{"formula": "aqueous cleavage of the P-O bond of PO(OH)2-OSi(OH)3 (a cluster model of phosphosilicate glass) by water (helped by H3PO4)", "case": "microsolvated by 3 extra waters, 1 mol/L etchant, associative route, not the most favorable path found", "xc": "ωB97M-V/C-PCM//B3LYP-D4", "remark": "this method missed its lab check", "ΔG‡ at 25 °C (maximum rise in G from the reactants or any prior minimum) [kJ/mol]": 107.1}
{"formula": "Cl-covered W(110) at a coverage of 14.2 Cl atoms/nm², starting from the clean surface", "case": "reaction Cl(g) → Cl(surface), lateral cell area of 0.85 nm²", "xc": "r2SCAN+rVV10", "remark": "this method missed its lab check; a rebuilt layer, which a real surface needn't reach", "integral reaction energy at this coverage, averaged from zero coverage [eV]": -3.48}
{"formula": "the reaction SiH2CH3* → CH3* + SiH2* on Si-terminated tetragonal WSi2(112)", "xc": "RPBE//rev-vdW-DF2", "Ea from the adsorbed reactant [eV]": 1.09}
{"formula": "clean Si(001)-2×1, with its top layer of Ge", "case": "reaction Pb (adatom) + Ge (top layer) → Pb (top layer) + Ge (adatom) (incorporation of an adatom), periodic cell with a 2.36 nm² cross section", "xc": "HSE06-D3(BJ)//r2SCAN+rVV10", "remark": "its k-points omit Γ, so the gap may be too wide", "computed gap of the thin slab with its surface states (with Pb as an adatom) [eV]": 1.00, "highest occupied level of the slab (with Pb as an adatom, relative to vacuum) [eV]": -5.07, "lowest unoccupied level of the slab (with Pb as an adatom, relative to vacuum) [eV]": -4.06, "computed gap of the thin slab with its surface states (with Pb in the top layer, and the Ge atom that it displaced as an adatom nearby) [eV]": 1.04, "highest occupied level of the slab (with Pb in the top layer, and the Ge atom that it displaced as an adatom nearby, relative to vacuum) [eV]": -5.15, "lowest unoccupied level of the slab (with Pb in the top layer, and the Ge atom that it displaced as an adatom nearby, relative to vacuum) [eV]": -4.11}
{"formula": "one Cs atom on free-standing graphene with a six-atom hole (one ring) whose 6 rim atoms each carry one F", "xc": "r2SCAN+rVV10", "remark": "not checked against measurements", "cross-layer diffusion barrier starting at the landing site [eV]": 3.52}
{"formula": "carrollite (CuCo2S4)", "case": "r2SCAN-optimized geometry", "xc": "r2SCAN", "ρ₀ × λ, isotropic constant electron mean free path [×10⁻¹⁶ Ω m²]": 20.2}
{"formula": "wurtzite GaN co-doped with Mg (8.33% of cation sites) and Ti (8.33% of cation sites)", "case": "(0001)-oriented film at -2% biaxial strain, single Ga40Mg4Ti4N48 special quasirandom structure", "xc": "r2SCAN+rVV10", "remark": "not checked against measurements", "electromechanical coupling coefficient k_t² [%]": 1.1}
{"formula": "gas-phase reaction SiMe4 + HF → SiMe3F + CH4", "xc": "transition-state theory on PBE0-D3(BJ)", "remark": "not checked against measurements; the barrier from the reactants' complex may be much higher", "log10 of the pseudo-first-order rate constant in s⁻¹ at 100 Pa of co-reactant and 200 °C": -12.2, "log10 of the pseudo-first-order rate constant in s⁻¹ at 100 Pa of co-reactant and 300 °C": -9.6, "log10 of the pseudo-first-order rate constant in s⁻¹ at 100 Pa of co-reactant and 400 °C": -7.7}